First-principles data

With Boltzmann equation in r2SCAN, with Na's mass set to 63.5, we obtain for hexagonal NaNbS₂ in P6₃/mmc (temperature: 300, grain: 20, mass of: Na, mass: 63.5) a relative coherence contribution to the lattice thermal conductivity at room temperature (BTE, r2SCAN, one element's mass changed) of 0.50 %, a 4-phonon to total scattering rate ratio τ_4ph⁻¹/τ_tot⁻¹ for heat-carrying modes with one element's mass rescaled (phonon BTE, r2SCAN, 300 K) of 18.0 %, a mean free path Λ50 at which the normalized cumulative κ_lat reaches 0.5 (r²SCAN BTE, one element's mass modified, T = 300 K) of 31.2 nm, a κph,a (300 K, r2SCAN BTE, modified mass for one atomic species) of 15.27 W m-1 K-1, a b-axis lattice thermal conductivity at room temperature (BTE, r2SCAN) with the atomic mass of one element changed of 15.27 W m-1 K-1 and a κph ∥ c (300 K, phonon BTE, DFT-r2SCAN, modified mass for one element) of 4.15 W m-1 K-1.
With Boltzmann equation in r2SCAN, with N's mass set to 28, we obtain for tetragonal ThZnAsN in P4/nmm (temperature: 300, grain: 20, mass of: N, mass: 28.0) a relative coherence contribution to the lattice thermal conductivity at room temperature (BTE, r2SCAN, one element's mass changed) of 2.00 %, a 4-phonon to total scattering rate ratio τ_4ph⁻¹/τ_tot⁻¹ for heat-carrying modes with one element's mass rescaled (phonon BTE, r2SCAN, 300 K) of 6.0 %, a mean free path Λ50 at which the normalized cumulative κ_lat reaches 0.5 (r²SCAN BTE, one element's mass modified, T = 300 K) of 25.9 nm, a κph,a (300 K, r2SCAN BTE, modified mass for one atomic species) of 9.51 W m-1 K-1, a b-axis lattice thermal conductivity at room temperature (BTE, r2SCAN) with the atomic mass of one element changed of 9.51 W m-1 K-1 and a κph ∥ c (300 K, phonon BTE, DFT-r2SCAN, modified mass for one element) of 2.28 W m-1 K-1.
With Boltzmann equation in r2SCAN+D4, with Ge's mass set to 184, we obtain for trigonal BiGeTe₃ in P3̄1m (temperature: 300, mass of: Ge, mass: 184.0) a relative coherence contribution to the lattice thermal conductivity at room temperature (BTE, r2SCAN, one element's mass changed) of 3.57 %, a 4-phonon to total scattering rate ratio τ_4ph⁻¹/τ_tot⁻¹ for heat-carrying modes with one element's mass rescaled (phonon BTE, r2SCAN, 300 K) of 9.1 %, a mean free path Λ50 at which the normalized cumulative κ_lat reaches 0.5 (r²SCAN BTE, one element's mass modified, T = 300 K) of 49.6 nm, a κph,a (300 K, r2SCAN BTE, modified mass for one atomic species) of 2.63 W m-1 K-1, a b-axis lattice thermal conductivity at room temperature (BTE, r2SCAN) with the atomic mass of one element changed of 2.63 W m-1 K-1 and a κph ∥ c (300 K, phonon BTE, DFT-r2SCAN, modified mass for one element) of 0.69 W m-1 K-1.
Calculations on rhombohedral ordered ZnTe₀.₅S₀.₅ in R3m (temperature: 300, grain: 20, mass of: Zn, mass: 24.3) with Boltzmann equation in r2SCAN+rVV10, with Zn's mass set to 24.3 yield a relative coherence contribution to the lattice thermal conductivity at room temperature (BTE, r2SCAN, one element's mass changed) of 0.75 %, a 4-phonon to total scattering rate ratio τ_4ph⁻¹/τ_tot⁻¹ for heat-carrying modes with one element's mass rescaled (phonon BTE, r2SCAN, 300 K) of 14.4 %, a mean free path Λ50 at which the normalized cumulative κ_lat reaches 0.5 (r²SCAN BTE, one element's mass modified, T = 300 K) of 71.6 nm, a κph,a (300 K, r2SCAN BTE, modified mass for one atomic species) of 14.47 W m-1 K-1, a b-axis lattice thermal conductivity at room temperature (BTE, r2SCAN) with the atomic mass of one element changed of 14.47 W m-1 K-1 and a κph ∥ c (300 K, phonon BTE, DFT-r2SCAN, modified mass for one element) of 11.13 W m-1 K-1.
Calculations on orthorhombic ZrSnTe₄ in Cmc2₁ (temperature: 300, mass of: Zr, mass: 300.0) with Boltzmann equation in r2SCAN+rVV10, with Zr's mass set to 300 yield a relative coherence contribution to the lattice thermal conductivity at room temperature (BTE, r2SCAN, one element's mass changed) of 1.68 %, a 4-phonon to total scattering rate ratio τ_4ph⁻¹/τ_tot⁻¹ for heat-carrying modes with one element's mass rescaled (phonon BTE, r2SCAN, 300 K) of 5.5 %, a mean free path Λ50 at which the normalized cumulative κ_lat reaches 0.5 (r²SCAN BTE, one element's mass modified, T = 300 K) of 35.2 nm, a κph,a (300 K, r2SCAN BTE, modified mass for one atomic species) of 5.25 W m-1 K-1, a b-axis lattice thermal conductivity at room temperature (BTE, r2SCAN) with the atomic mass of one element changed of 0.77 W m-1 K-1 and a κph ∥ c (300 K, phonon BTE, DFT-r2SCAN, modified mass for one element) of 1.81 W m-1 K-1.
With Boltzmann equation in r2SCAN+rVV10, with S's mass set to 79, we obtain for rhombohedral ordered CaTe₀.₅S₀.₅ in R3m (temperature: 300, grain: 20, mass of: S, mass: 79.0) a relative coherence contribution to the lattice thermal conductivity at room temperature (BTE, r2SCAN, one element's mass changed) of 2.37 %, a 4-phonon to total scattering rate ratio τ_4ph⁻¹/τ_tot⁻¹ for heat-carrying modes with one element's mass rescaled (phonon BTE, r2SCAN, 300 K) of 11.4 %, a mean free path Λ50 at which the normalized cumulative κ_lat reaches 0.5 (r²SCAN BTE, one element's mass modified, T = 300 K) of 10.4 nm, a κph,a (300 K, r2SCAN BTE, modified mass for one atomic species) of 2.85 W m-1 K-1, a b-axis lattice thermal conductivity at room temperature (BTE, r2SCAN) with the atomic mass of one element changed of 2.85 W m-1 K-1 and a κph ∥ c (300 K, phonon BTE, DFT-r2SCAN, modified mass for one element) of 1.30 W m-1 K-1.
Calculations on monoclinic Sc₂GeTe₄ in C2/m (temperature: 300, mass of: Ge, mass: 40.1) with Boltzmann equation in r2SCAN+rVV10, with Ge's mass set to 40.1 yield a relative coherence contribution to the lattice thermal conductivity at room temperature (BTE, r2SCAN, one element's mass changed) of 11.45 %, a 4-phonon to total scattering rate ratio τ_4ph⁻¹/τ_tot⁻¹ for heat-carrying modes with one element's mass rescaled (phonon BTE, r2SCAN, 300 K) of 11.2 %, a mean free path Λ50 at which the normalized cumulative κ_lat reaches 0.5 (r²SCAN BTE, one element's mass modified, T = 300 K) of 16.6 nm, a κph,a (300 K, r2SCAN BTE, modified mass for one atomic species) of 1.26 W m-1 K-1, a b-axis lattice thermal conductivity at room temperature (BTE, r2SCAN) with the atomic mass of one element changed of 2.25 W m-1 K-1 and a κph ∥ c (300 K, phonon BTE, DFT-r2SCAN, modified mass for one element) of 1.43 W m-1 K-1.
Calculations on CaAl4O7 in C2/c (temperature: 300, mass of: Ca, mass: 112.4) with Boltzmann equation in r2SCAN, with Ca's mass set to 112.4 yield a relative coherence contribution to the lattice thermal conductivity at room temperature (BTE, r2SCAN, one element's mass changed) of 7.48 %, a 4-phonon to total scattering rate ratio τ_4ph⁻¹/τ_tot⁻¹ for heat-carrying modes with one element's mass rescaled (phonon BTE, r2SCAN, 300 K) of 5.6 %, a mean free path Λ50 at which the normalized cumulative κ_lat reaches 0.5 (r²SCAN BTE, one element's mass modified, T = 300 K) of 36.4 nm, a κph,a (300 K, r2SCAN BTE, modified mass for one atomic species) of 6.73 W m-1 K-1, a b-axis lattice thermal conductivity at room temperature (BTE, r2SCAN) with the atomic mass of one element changed of 6.69 W m-1 K-1 and a κph ∥ c (300 K, phonon BTE, DFT-r2SCAN, modified mass for one element) of 9.42 W m-1 K-1.
Calculations on triclinic Nb₂Te₉ in P1̄ (temperature: 300, mass of: Nb, mass: 180.9) with Boltzmann equation in r2SCAN+rVV10, with Nb's mass set to 180.9 yield a relative coherence contribution to the lattice thermal conductivity at room temperature (BTE, r2SCAN, one element's mass changed) of 8.82 %, a 4-phonon to total scattering rate ratio τ_4ph⁻¹/τ_tot⁻¹ for heat-carrying modes with one element's mass rescaled (phonon BTE, r2SCAN, 300 K) of 16.8 %, a mean free path Λ50 at which the normalized cumulative κ_lat reaches 0.5 (r²SCAN BTE, one element's mass modified, T = 300 K) of 18.7 nm, a κph,a (300 K, r2SCAN BTE, modified mass for one atomic species) of 0.88 W m-1 K-1, a b-axis lattice thermal conductivity at room temperature (BTE, r2SCAN) with the atomic mass of one element changed of 0.63 W m-1 K-1 and a κph ∥ c (300 K, phonon BTE, DFT-r2SCAN, modified mass for one element) of 0.64 W m-1 K-1.
With Boltzmann equation in r2SCAN, with F's mass set to 127.6, we obtain for tetragonal Ba₄OF₆ in P4₂/nmc (temperature: 300, mass of: F, mass: 127.6) a relative coherence contribution to the lattice thermal conductivity at room temperature (BTE, r2SCAN, one element's mass changed) of 10.92 %, a 4-phonon to total scattering rate ratio τ_4ph⁻¹/τ_tot⁻¹ for heat-carrying modes with one element's mass rescaled (phonon BTE, r2SCAN, 300 K) of 7.7 %, a mean free path Λ50 at which the normalized cumulative κ_lat reaches 0.5 (r²SCAN BTE, one element's mass modified, T = 300 K) of 27.0 nm, a κph,a (300 K, r2SCAN BTE, modified mass for one atomic species) of 1.87 W m-1 K-1, a b-axis lattice thermal conductivity at room temperature (BTE, r2SCAN) with the atomic mass of one element changed of 1.87 W m-1 K-1 and a κph ∥ c (300 K, phonon BTE, DFT-r2SCAN, modified mass for one element) of 1.86 W m-1 K-1.
Calculations on olivine-type Mg₂SnS₄ (temperature: 300, mass of: Sn, mass: 65.4) with Boltzmann equation in r2SCAN, with Sn's mass set to 65.4 yield a relative coherence contribution to the lattice thermal conductivity at room temperature (BTE, r2SCAN, one element's mass changed) of 11.37 %, a 4-phonon to total scattering rate ratio τ_4ph⁻¹/τ_tot⁻¹ for heat-carrying modes with one element's mass rescaled (phonon BTE, r2SCAN, 300 K) of 7.6 %, a mean free path Λ50 at which the normalized cumulative κ_lat reaches 0.5 (r²SCAN BTE, one element's mass modified, T = 300 K) of 28.9 nm, a κph,a (300 K, r2SCAN BTE, modified mass for one atomic species) of 2.04 W m-1 K-1, a b-axis lattice thermal conductivity at room temperature (BTE, r2SCAN) with the atomic mass of one element changed of 3.10 W m-1 K-1 and a κph ∥ c (300 K, phonon BTE, DFT-r2SCAN, modified mass for one element) of 3.81 W m-1 K-1.
With Boltzmann equation in r2SCAN, with Ga's mass set to 27, we obtain for GaSiO3 in P-31m (temperature: 300, mass of: Ga, mass: 27.0) a relative coherence contribution to the lattice thermal conductivity at room temperature (BTE, r2SCAN, one element's mass changed) of 1.50 %, a 4-phonon to total scattering rate ratio τ_4ph⁻¹/τ_tot⁻¹ for heat-carrying modes with one element's mass rescaled (phonon BTE, r2SCAN, 300 K) of 2.9 %, a mean free path Λ50 at which the normalized cumulative κ_lat reaches 0.5 (r²SCAN BTE, one element's mass modified, T = 300 K) of 116.7 nm, a κph,a (300 K, r2SCAN BTE, modified mass for one atomic species) of 40.14 W m-1 K-1, a b-axis lattice thermal conductivity at room temperature (BTE, r2SCAN) with the atomic mass of one element changed of 40.14 W m-1 K-1 and a κph ∥ c (300 K, phonon BTE, DFT-r2SCAN, modified mass for one element) of 31.68 W m-1 K-1.
Calculations on tetragonal KMgAs in P4/nmm (temperature: 300, mass of: K, mass: 133.0) with Boltzmann equation in r2SCAN, with K's mass set to 133 yield a relative coherence contribution to the lattice thermal conductivity at room temperature (BTE, r2SCAN, one element's mass changed) of 2.13 %, a 4-phonon to total scattering rate ratio τ_4ph⁻¹/τ_tot⁻¹ for heat-carrying modes with one element's mass rescaled (phonon BTE, r2SCAN, 300 K) of 8.4 %, a mean free path Λ50 at which the normalized cumulative κ_lat reaches 0.5 (r²SCAN BTE, one element's mass modified, T = 300 K) of 40.2 nm, a κph,a (300 K, r2SCAN BTE, modified mass for one atomic species) of 3.44 W m-1 K-1, a b-axis lattice thermal conductivity at room temperature (BTE, r2SCAN) with the atomic mass of one element changed of 3.44 W m-1 K-1 and a κph ∥ c (300 K, phonon BTE, DFT-r2SCAN, modified mass for one element) of 1.25 W m-1 K-1.
Calculations on BeCdSn2P4 in I-4 (temperature: 300, mass of: Be, mass: 112.4) with Boltzmann equation in r2SCAN+rVV10, with Be's mass set to 112.4 yield a relative coherence contribution to the lattice thermal conductivity at room temperature (BTE, r2SCAN, one element's mass changed) of 0.32 %, a 4-phonon to total scattering rate ratio τ_4ph⁻¹/τ_tot⁻¹ for heat-carrying modes with one element's mass rescaled (phonon BTE, r2SCAN, 300 K) of 13.1 %, a mean free path Λ50 at which the normalized cumulative κ_lat reaches 0.5 (r²SCAN BTE, one element's mass modified, T = 300 K) of 227.8 nm, a κph,a (300 K, r2SCAN BTE, modified mass for one atomic species) of 25.71 W m-1 K-1, a b-axis lattice thermal conductivity at room temperature (BTE, r2SCAN) with the atomic mass of one element changed of 25.71 W m-1 K-1 and a κph ∥ c (300 K, phonon BTE, DFT-r2SCAN, modified mass for one element) of 25.30 W m-1 K-1.
With Boltzmann equation in r2SCAN, with Ca's mass set to 200.6, we obtain for orthorhombic CaB₄O₇ in Pmn2₁ (temperature: 300, mass of: Ca, mass: 200.6) a relative coherence contribution to the lattice thermal conductivity at room temperature (BTE, r2SCAN, one element's mass changed) of 4.73 %, a 4-phonon to total scattering rate ratio τ_4ph⁻¹/τ_tot⁻¹ for heat-carrying modes with one element's mass rescaled (phonon BTE, r2SCAN, 300 K) of 10.0 %, a mean free path Λ50 at which the normalized cumulative κ_lat reaches 0.5 (r²SCAN BTE, one element's mass modified, T = 300 K) of 10.0 nm, a κph,a (300 K, r2SCAN BTE, modified mass for one atomic species) of 7.00 W m-1 K-1, a b-axis lattice thermal conductivity at room temperature (BTE, r2SCAN) with the atomic mass of one element changed of 10.30 W m-1 K-1 and a κph ∥ c (300 K, phonon BTE, DFT-r2SCAN, modified mass for one element) of 10.46 W m-1 K-1.
Calculations on Mg4Te3S in Pmm2 (temperature: 300, mass of: S, mass: 79.0) with Boltzmann equation in r2SCAN+rVV10, with S's mass set to 79 yield a relative coherence contribution to the lattice thermal conductivity at room temperature (BTE, r2SCAN, one element's mass changed) of 0.68 %, a 4-phonon to total scattering rate ratio τ_4ph⁻¹/τ_tot⁻¹ for heat-carrying modes with one element's mass rescaled (phonon BTE, r2SCAN, 300 K) of 14.3 %, a mean free path Λ50 at which the normalized cumulative κ_lat reaches 0.5 (r²SCAN BTE, one element's mass modified, T = 300 K) of 100.4 nm, a κph,a (300 K, r2SCAN BTE, modified mass for one atomic species) of 10.38 W m-1 K-1, a b-axis lattice thermal conductivity at room temperature (BTE, r2SCAN) with the atomic mass of one element changed of 8.66 W m-1 K-1 and a κph ∥ c (300 K, phonon BTE, DFT-r2SCAN, modified mass for one element) of 7.89 W m-1 K-1.
With Boltzmann equation in r2SCAN, with Hg's mass set to 65.4, we obtain for tetragonal MgHgZn₂Se₄ in I4̄2m (temperature: 300, mass of: Hg, mass: 65.4) a relative coherence contribution to the lattice thermal conductivity at room temperature (BTE, r2SCAN, one element's mass changed) of 3.00 %, a 4-phonon to total scattering rate ratio τ_4ph⁻¹/τ_tot⁻¹ for heat-carrying modes with one element's mass rescaled (phonon BTE, r2SCAN, 300 K) of 26.0 %, a mean free path Λ50 at which the normalized cumulative κ_lat reaches 0.5 (r²SCAN BTE, one element's mass modified, T = 300 K) of 64.8 nm, a κph,a (300 K, r2SCAN BTE, modified mass for one atomic species) of 4.53 W m-1 K-1, a b-axis lattice thermal conductivity at room temperature (BTE, r2SCAN) with the atomic mass of one element changed of 4.53 W m-1 K-1 and a κph ∥ c (300 K, phonon BTE, DFT-r2SCAN, modified mass for one element) of 3.56 W m-1 K-1.
Calculations on tetragonal Cu₃Ga₃SnSe₈ in P4̄ (temperature: 300, mass of: Sn, mass: 28.1) with Boltzmann equation in r2SCAN, with Sn's mass set to 28.1 yield a relative coherence contribution to the lattice thermal conductivity at room temperature (BTE, r2SCAN, one element's mass changed) of 2.04 %, a 4-phonon to total scattering rate ratio τ_4ph⁻¹/τ_tot⁻¹ for heat-carrying modes with one element's mass rescaled (phonon BTE, r2SCAN, 300 K) of 9.8 %, a mean free path Λ50 at which the normalized cumulative κ_lat reaches 0.5 (r²SCAN BTE, one element's mass modified, T = 300 K) of 158.1 nm, a κph,a (300 K, r2SCAN BTE, modified mass for one atomic species) of 5.42 W m-1 K-1, a b-axis lattice thermal conductivity at room temperature (BTE, r2SCAN) with the atomic mass of one element changed of 5.42 W m-1 K-1 and a κph ∥ c (300 K, phonon BTE, DFT-r2SCAN, modified mass for one element) of 4.83 W m-1 K-1.
With Boltzmann equation in r2SCAN, with Sc's mass set to 124, we obtain for cubic Pt₂Sc₂O₇ in Fd3̄m (temperature: 300, mass of: Sc, mass: 124.0) a relative coherence contribution to the lattice thermal conductivity at room temperature (BTE, r2SCAN, one element's mass changed) of 4.00 %, a 4-phonon to total scattering rate ratio τ_4ph⁻¹/τ_tot⁻¹ for heat-carrying modes with one element's mass rescaled (phonon BTE, r2SCAN, 300 K) of 8.0 %, a mean free path Λ50 at which the normalized cumulative κ_lat reaches 0.5 (r²SCAN BTE, one element's mass modified, T = 300 K) of 162.6 nm, a κph,a (300 K, r2SCAN BTE, modified mass for one atomic species) of 11.21 W m-1 K-1, a b-axis lattice thermal conductivity at room temperature (BTE, r2SCAN) with the atomic mass of one element changed of 11.21 W m-1 K-1 and a κph ∥ c (300 K, phonon BTE, DFT-r2SCAN, modified mass for one element) of 11.21 W m-1 K-1.
With Boltzmann equation in r2SCAN+rVV10, with Zn's mass set to 32.1, we obtain for Zn4TeS3 in R3m (temperature: 300, grain: 20, mass of: Zn, mass: 32.1) a relative coherence contribution to the lattice thermal conductivity at room temperature (BTE, r2SCAN, one element's mass changed) of 2.00 %, a 4-phonon to total scattering rate ratio τ_4ph⁻¹/τ_tot⁻¹ for heat-carrying modes with one element's mass rescaled (phonon BTE, r2SCAN, 300 K) of 14.0 %, a mean free path Λ50 at which the normalized cumulative κ_lat reaches 0.5 (r²SCAN BTE, one element's mass modified, T = 300 K) of 62.2 nm, a κph,a (300 K, r2SCAN BTE, modified mass for one atomic species) of 15.08 W m-1 K-1, a b-axis lattice thermal conductivity at room temperature (BTE, r2SCAN) with the atomic mass of one element changed of 15.08 W m-1 K-1 and a κph ∥ c (300 K, phonon BTE, DFT-r2SCAN, modified mass for one element) of 7.85 W m-1 K-1.
With Boltzmann equation in r2SCAN, with Hg's mass set to 69.7, we obtain for rhombohedral HgGa₄Sb₄Te in R3m (temperature: 300, mass of: Hg, mass: 69.7) a relative coherence contribution to the lattice thermal conductivity at room temperature (BTE, r2SCAN, one element's mass changed) of 2.75 %, a 4-phonon to total scattering rate ratio τ_4ph⁻¹/τ_tot⁻¹ for heat-carrying modes with one element's mass rescaled (phonon BTE, r2SCAN, 300 K) of 25.9 %, a mean free path Λ50 at which the normalized cumulative κ_lat reaches 0.5 (r²SCAN BTE, one element's mass modified, T = 300 K) of 30.6 nm, a κph,a (300 K, r2SCAN BTE, modified mass for one atomic species) of 5.67 W m-1 K-1, a b-axis lattice thermal conductivity at room temperature (BTE, r2SCAN) with the atomic mass of one element changed of 5.67 W m-1 K-1 and a κph ∥ c (300 K, phonon BTE, DFT-r2SCAN, modified mass for one element) of 2.25 W m-1 K-1.
With Boltzmann equation in r2SCAN, with In's mass set to 45, we obtain for monoclinic InTa₃O₉ in P2₁/m (temperature: 300, mass of: In, mass: 45.0) a relative coherence contribution to the lattice thermal conductivity at room temperature (BTE, r2SCAN, one element's mass changed) of 24.45 %, a 4-phonon to total scattering rate ratio τ_4ph⁻¹/τ_tot⁻¹ for heat-carrying modes with one element's mass rescaled (phonon BTE, r2SCAN, 300 K) of 14.2 %, a mean free path Λ50 at which the normalized cumulative κ_lat reaches 0.5 (r²SCAN BTE, one element's mass modified, T = 300 K) of 8.0 nm, a κph,a (300 K, r2SCAN BTE, modified mass for one atomic species) of 2.48 W m-1 K-1, a b-axis lattice thermal conductivity at room temperature (BTE, r2SCAN) with the atomic mass of one element changed of 4.72 W m-1 K-1 and a κph ∥ c (300 K, phonon BTE, DFT-r2SCAN, modified mass for one element) of 2.30 W m-1 K-1.
Calculations on monoclinic K₂ThS₃ in C2/m (temperature: 300, mass of: Th, mass: 91.2) with Boltzmann equation in r2SCAN, with Th's mass set to 91.2 yield a relative coherence contribution to the lattice thermal conductivity at room temperature (BTE, r2SCAN, one element's mass changed) of 9.00 %, a 4-phonon to total scattering rate ratio τ_4ph⁻¹/τ_tot⁻¹ for heat-carrying modes with one element's mass rescaled (phonon BTE, r2SCAN, 300 K) of 15.0 %, a mean free path Λ50 at which the normalized cumulative κ_lat reaches 0.5 (r²SCAN BTE, one element's mass modified, T = 300 K) of 19.7 nm, a κph,a (300 K, r2SCAN BTE, modified mass for one atomic species) of 2.73 W m-1 K-1, a b-axis lattice thermal conductivity at room temperature (BTE, r2SCAN) with the atomic mass of one element changed of 2.22 W m-1 K-1 and a κph ∥ c (300 K, phonon BTE, DFT-r2SCAN, modified mass for one element) of 1.81 W m-1 K-1.
Calculations on hexagonal InTe in P6₃/mmc (temperature: 300, mass of: In, mass: 27.0) with Boltzmann equation in r2SCAN+rVV10, with In's mass set to 27 yield a relative coherence contribution to the lattice thermal conductivity at room temperature (BTE, r2SCAN, one element's mass changed) of 0.00 %, a 4-phonon to total scattering rate ratio τ_4ph⁻¹/τ_tot⁻¹ for heat-carrying modes with one element's mass rescaled (phonon BTE, r2SCAN, 300 K) of 18.0 %, a mean free path Λ50 at which the normalized cumulative κ_lat reaches 0.5 (r²SCAN BTE, one element's mass modified, T = 300 K) of 70.2 nm, a κph,a (300 K, r2SCAN BTE, modified mass for one atomic species) of 12.10 W m-1 K-1, a b-axis lattice thermal conductivity at room temperature (BTE, r2SCAN) with the atomic mass of one element changed of 12.10 W m-1 K-1 and a κph ∥ c (300 K, phonon BTE, DFT-r2SCAN, modified mass for one element) of 1.60 W m-1 K-1.
With Boltzmann equation in r2SCAN+rVV10, with S's mass set to 127.6, we obtain for MgS in F-43m (temperature: 300, mass of: S, mass: 127.6) a relative coherence contribution to the lattice thermal conductivity at room temperature (BTE, r2SCAN, one element's mass changed) of 0.34 %, a 4-phonon to total scattering rate ratio τ_4ph⁻¹/τ_tot⁻¹ for heat-carrying modes with one element's mass rescaled (phonon BTE, r2SCAN, 300 K) of 15.0 %, a mean free path Λ50 at which the normalized cumulative κ_lat reaches 0.5 (r²SCAN BTE, one element's mass modified, T = 300 K) of 82.2 nm, a κph,a (300 K, r2SCAN BTE, modified mass for one atomic species) of 34.17 W m-1 K-1, a b-axis lattice thermal conductivity at room temperature (BTE, r2SCAN) with the atomic mass of one element changed of 34.17 W m-1 K-1 and a κph ∥ c (300 K, phonon BTE, DFT-r2SCAN, modified mass for one element) of 34.17 W m-1 K-1.
With Boltzmann equation in r2SCAN, with Cu's mass set to 225.8, we obtain for sulvanite-type Cu₃TaS₄ (temperature: 300, mass of: Cu, mass: 225.8) a relative coherence contribution to the lattice thermal conductivity at room temperature (BTE, r2SCAN, one element's mass changed) of 3.16 %, a 4-phonon to total scattering rate ratio τ_4ph⁻¹/τ_tot⁻¹ for heat-carrying modes with one element's mass rescaled (phonon BTE, r2SCAN, 300 K) of 7.9 %, a mean free path Λ50 at which the normalized cumulative κ_lat reaches 0.5 (r²SCAN BTE, one element's mass modified, T = 300 K) of 177.4 nm, a κph,a (300 K, r2SCAN BTE, modified mass for one atomic species) of 2.85 W m-1 K-1, a b-axis lattice thermal conductivity at room temperature (BTE, r2SCAN) with the atomic mass of one element changed of 2.85 W m-1 K-1 and a κph ∥ c (300 K, phonon BTE, DFT-r2SCAN, modified mass for one element) of 2.85 W m-1 K-1.
Calculations on monoclinic MgBe₂Se₃ in Cc (temperature: 300, mass of: Mg, mass: 9.0) with Boltzmann equation in r2SCAN+rVV10, with Mg's mass set to 9 yield a relative coherence contribution to the lattice thermal conductivity at room temperature (BTE, r2SCAN, one element's mass changed) of 1.00 %, a 4-phonon to total scattering rate ratio τ_4ph⁻¹/τ_tot⁻¹ for heat-carrying modes with one element's mass rescaled (phonon BTE, r2SCAN, 300 K) of 6.0 %, a mean free path Λ50 at which the normalized cumulative κ_lat reaches 0.5 (r²SCAN BTE, one element's mass modified, T = 300 K) of 123.3 nm, a κph,a (300 K, r2SCAN BTE, modified mass for one atomic species) of 23.59 W m-1 K-1, a b-axis lattice thermal conductivity at room temperature (BTE, r2SCAN) with the atomic mass of one element changed of 21.93 W m-1 K-1 and a κph ∥ c (300 K, phonon BTE, DFT-r2SCAN, modified mass for one element) of 22.67 W m-1 K-1.
Calculations on tetragonal Sr₂Ca₂Sb₂O in I4/mmm (temperature: 300, mass of: Ca, mass: 87.6) with Boltzmann equation in r2SCAN+rVV10, with Ca's mass set to 87.6 yield a relative coherence contribution to the lattice thermal conductivity at room temperature (BTE, r2SCAN, one element's mass changed) of 3.59 %, a 4-phonon to total scattering rate ratio τ_4ph⁻¹/τ_tot⁻¹ for heat-carrying modes with one element's mass rescaled (phonon BTE, r2SCAN, 300 K) of 22.0 %, a mean free path Λ50 at which the normalized cumulative κ_lat reaches 0.5 (r²SCAN BTE, one element's mass modified, T = 300 K) of 18.9 nm, a κph,a (300 K, r2SCAN BTE, modified mass for one atomic species) of 5.12 W m-1 K-1, a b-axis lattice thermal conductivity at room temperature (BTE, r2SCAN) with the atomic mass of one element changed of 5.12 W m-1 K-1 and a κph ∥ c (300 K, phonon BTE, DFT-r2SCAN, modified mass for one element) of 1.77 W m-1 K-1.
With Boltzmann equation in r2SCAN, with Ca's mass set to 137.3, we obtain for orthorhombic Ca₂ZrO₄ in Pbam (temperature: 300, mass of: Ca, mass: 137.3) a relative coherence contribution to the lattice thermal conductivity at room temperature (BTE, r2SCAN, one element's mass changed) of 4.81 %, a 4-phonon to total scattering rate ratio τ_4ph⁻¹/τ_tot⁻¹ for heat-carrying modes with one element's mass rescaled (phonon BTE, r2SCAN, 300 K) of 5.1 %, a mean free path Λ50 at which the normalized cumulative κ_lat reaches 0.5 (r²SCAN BTE, one element's mass modified, T = 300 K) of 39.4 nm, a κph,a (300 K, r2SCAN BTE, modified mass for one atomic species) of 5.80 W m-1 K-1, a b-axis lattice thermal conductivity at room temperature (BTE, r2SCAN) with the atomic mass of one element changed of 5.68 W m-1 K-1 and a κph ∥ c (300 K, phonon BTE, DFT-r2SCAN, modified mass for one element) of 10.05 W m-1 K-1.
Calculations on stannite-type CuZn₂InS₄ (temperature: 300, mass of: S, mass: 12.0) with Boltzmann equation in r2SCAN, with S's mass set to 12 yield a relative coherence contribution to the lattice thermal conductivity at room temperature (BTE, r2SCAN, one element's mass changed) of 1.32 %, a 4-phonon to total scattering rate ratio τ_4ph⁻¹/τ_tot⁻¹ for heat-carrying modes with one element's mass rescaled (phonon BTE, r2SCAN, 300 K) of 12.9 %, a mean free path Λ50 at which the normalized cumulative κ_lat reaches 0.5 (r²SCAN BTE, one element's mass modified, T = 300 K) of 321.6 nm, a κph,a (300 K, r2SCAN BTE, modified mass for one atomic species) of 15.40 W m-1 K-1, a b-axis lattice thermal conductivity at room temperature (BTE, r2SCAN) with the atomic mass of one element changed of 15.40 W m-1 K-1 and a κph ∥ c (300 K, phonon BTE, DFT-r2SCAN, modified mass for one element) of 14.57 W m-1 K-1.
With Boltzmann equation in r2SCAN, with S's mass set to 8, we obtain for hexagonal La2O2S in P-3m1 (temperature: 300, grain: 20, mass of: S, mass: 8.0) a relative coherence contribution to the lattice thermal conductivity at room temperature (BTE, r2SCAN, one element's mass changed) of 1.00 %, a 4-phonon to total scattering rate ratio τ_4ph⁻¹/τ_tot⁻¹ for heat-carrying modes with one element's mass rescaled (phonon BTE, r2SCAN, 300 K) of 3.0 %, a mean free path Λ50 at which the normalized cumulative κ_lat reaches 0.5 (r²SCAN BTE, one element's mass modified, T = 300 K) of 79.6 nm, a κph,a (300 K, r2SCAN BTE, modified mass for one atomic species) of 12.35 W m-1 K-1, a b-axis lattice thermal conductivity at room temperature (BTE, r2SCAN) with the atomic mass of one element changed of 12.35 W m-1 K-1 and a κph ∥ c (300 K, phonon BTE, DFT-r2SCAN, modified mass for one element) of 9.07 W m-1 K-1.
Calculations on trigonal HfSeS in P3m1 (temperature: 300, mass of: Hf, mass: 118.7) with Boltzmann equation in r2SCAN+rVV10, with Hf's mass set to 118.7 yield a relative coherence contribution to the lattice thermal conductivity at room temperature (BTE, r2SCAN, one element's mass changed) of 0.54 %, a 4-phonon to total scattering rate ratio τ_4ph⁻¹/τ_tot⁻¹ for heat-carrying modes with one element's mass rescaled (phonon BTE, r2SCAN, 300 K) of 6.8 %, a mean free path Λ50 at which the normalized cumulative κ_lat reaches 0.5 (r²SCAN BTE, one element's mass modified, T = 300 K) of 63.0 nm, a κph,a (300 K, r2SCAN BTE, modified mass for one atomic species) of 14.90 W m-1 K-1, a b-axis lattice thermal conductivity at room temperature (BTE, r2SCAN) with the atomic mass of one element changed of 14.90 W m-1 K-1 and a κph ∥ c (300 K, phonon BTE, DFT-r2SCAN, modified mass for one element) of 2.56 W m-1 K-1.